Q: What does r²SCAN give for amorphous HfO2 with one added Fe atom (charge state +2, averaged over the lowest-energy site in each cell) (remark: a learned potential made the glass)?
A: The Bader charge on the Fe atom is 1.39 e and the total spin moment M_tot is 4 μ_B.

Q: What does r²SCAN give for iron replacing boron (Fe(B)) in B2Ta in P6/mmm?
A: The Bader charge on Fe is -0.78 e, the atomic magnetic moment of iron is 0 μ_B, the relaxation volume is 7.4 Å^3 and the shortest iron-boron distance is 1.88 Å.

Task: estimate the r²SCAN result for Fe migration by the interstitial mechanism in Ni3Si in Pm-3m.
Answer: QTAIM charge of Fe in the ground-state configuration 0.46 e, local magnetic moment on Fe in the most stable configuration 2.79 μ_B, defect relaxation volume in the ground state 21.2 Å^3, shortest Fe-Ni distance in the lowest-energy state 2.32 Å and shortest Fe-Si distance in the lowest-energy state 2.56 Å

Q: What does r²SCAN give for vacancy-mediated iron diffusion in Al3Ru2 in I4/mmm (substituting for Al, as a complex with a vacant Al site)?
A: The QTAIM charge of Fe in the ground-state configuration is 0.10 e, the local magnetic moment on Fe in the most stable configuration is 3.03 μ_B, the defect relaxation volume in the ground state is -7.5 Å^3, the shortest Fe-Ru distance in the lowest-energy state is 2.48 Å and the shortest Fe-Al distance in the lowest-energy state is 2.63 Å.

Q: What does r²SCAN give for iron replacing nickel (Fe(Ni)) in NiSi2 in Fm-3m?
A: The Bader charge on Fe is -0.80 e, the atomic magnetic moment of iron is 0 μ_B and the shortest iron-silicon distance is 2.30 Å.

Task: estimate the r²SCAN result for Fe migration by the vacancy mechanism in HfB2 in P6/mmm (on Hf's site, paired with a vacancy of Hf).
Answer: Bader atomic charge of iron in the transition-state configuration 0.53 e, magnetic moment of Fe at the transition state 2.74 μ_B, relaxation volume at the saddle point 0.0 Å^3, nearest iron-boron distance at the transition state 2.26 Å and nearest iron-hafnium distance at the transition state 2.57 Å